Calculated properties

Compound & Space group & Case & Theory & Remark & Result & experimental value \\
\hline
Ni$_{2}$SnSb & #59 & (100) facet, 11.9 Å thick layer & DFT-r2SCAN & - & density of states within about 0.2 eV of the Fermi energy 0.563 states/eV per atom & - \\
MnO$_{2}$ & #227 & (001) facet, 4.0 Å thick layer & vdW-DF2 & not the ground state & ionization potential (IP) 5.9 eV & - \\
In5GaSb6 & C2 & (100) surface, 13.7 Å film & DFT-HSE06 & - & EA 3.8 eV & - \\
InAl5As3Sb3 & P3m1 & - & r²SCAN0 & - & calculated maximum bandgap in the neighbourhood of the Fermi energy 1.903 eV; calculated energy separation between the highest filled and lowest empty states 1.903 eV & - \\
TiNbMo6 & P4/mmm & neutral Ti vacancy, 32-atom cell & DFT-r2SCAN & - & density of states within about 0.4 eV of the Fermi energy 0.708 states/eV per atom & - \\
Zn$_{7}$Se$_{2}$Te$_{5}$ & #8 & antimony-for-tellurium substitution (site 1 of 5), 1 in every 15 substituted & DFT-r2SCAN & - & cell parameter a 7.322 Å; cell parameter along the b axis 4.227 Å; lattice constant c 24.40 Å; average nearest-neighbor distance at the 4-coordinate dopant site 2.582 Å; relative variation of the volume per atom -0.132 % & - \\
Si$_{2}$C & #8 & nitrogen-for-carbon substitution (site 3 of 4), 25% N substitution & DFT-PBEsol & - & density of states within about 0.4 eV of the Fermi energy 0.204 states/eV per atom & - \\
B$_{3}$NPAs & #8 & neutral nitrogen antisite on the arsenic site, 24-atom supercell, elemental reference states & optB86b-vdW & doubtful: it includes the strain energy of another functional's geometry & ΔE$_{f}$ -1.0 eV & - \\
VCrFeSi & #216 & - & rMS-RPBEl & doubtful: it includes the strain energy of another functional's geometry & ΔH$_{f}$ -0.4 eV per atom & - \\
ScW & #129 & - & r²SCAN+SOC & doubtful: it includes the strain energy of another functional's geometry & ΔH$_{f}$ 0.1 eV per atom & - \\
MgNi2O4 & Cmcm & Co substituting for Ni, 1 in 12 & DFT-HSE06 & doubtful: it includes the strain energy of another functional's geometry & substitutional energy -0.9 eV & - \\
Au$_{8}$CuGe$_{2}$ & #12 & - & PET-OMat-S (machine-learned potential) & without LO-TO splitting & ω$_{max}$(Γ) 161 cm^-1 & - \\
Fe$_{2}$Co$_{3}$Ni$_{2}$ & #160 & (11-20) facet, 6.2 Å thick layer & DFT-PBEsol & - & net magnetization 1.7 μB per atom & - \\
NiTaO$_{4}$ & #109 & - & HISS & - & calculated electronic band gap 2.9 eV & - \\
HfSn2GeO8 & Cmmm & (010) surface, 10.0 Å film & vdW-DF3-opt2 & - & EA 6.0 eV & - \\
Hf3Zr2Se10 & - & neutral Se vacancy (site 3 of 5) in a sheet, 30-atom cell & DFT-PBEsol & doubtful: the moment doesn't fit the electron count, so bands are partly filled on this k-mesh & net spin magnetization integrated over the cell 0.667 μ_B; highest spin magnetic moment among all atomic sites 0.057 μ_B & - \\
Pt3Cu4 & I4/mmm & (001) surface, 12.1 Å film & r²SCAN+SOC & - & density of states within about 0.2 eV of the Fermi energy 0.642 states/eV per atom & - \\
La$_{3}$Ta$_{2}$N$_{6}$ & #139 & (101) facet, 7.9 Å thick layer & DFT-HSE06 & doubtful: it includes the strain energy of another functional's geometry & surface energy σ 1.3 J m-2 & - \\
ordered Ba$_{0.5}$Sr$_{0.5}$ & #141 & - & DFT-r2SCAN & - & average volume per atom 60 Å3/atom & - \\
ordered In$_{0.5}$Ga$_{0.5}$Se$_{0.25}$Te$_{0.75}$ & #156 & neutral selenium vacancy defect, 32-site supercell & HSE06+D3(BJ) & - & calculated maximum bandgap in the neighbourhood of the Fermi energy 0.518 eV; calculated energy separation between the highest filled and lowest empty states 0.518 eV & - \\
PtAgCu$_{2}$ & #139 & (100) facet, 8.0 Å thick layer & DFT-HSE06 & - & calculated electronic band gap 0.0 eV & - \\
cubic perovskite SrRuO$_{3}$ & - & - & MS2 & - & density of states within about 0.4 eV of the Fermi energy 0.292 states/eV per atom; degree of spin polarisation around E$_{F}$ -57.53 %; highest spin magnetic moment among all atomic sites 1.343 μ_B & SrRuO3 (perovskite, Pnma): ordered moment 1.4 μB (for Ru, neutron diffraction) \\
CoAuCuSn$_{3}$ & #164 & - & r²SCAN+rVV10 & - & average volume per atom 19 Å3/atom & - \\
RuGaF$_{6}$ & #148 & neutral gallium antisite on the ruthenium site, 32-site supercell & DFT-PBEsol & - & net spin magnetization integrated over the cell 3 μ_B; highest spin magnetic moment among all atomic sites 0.692 μ_B & - \\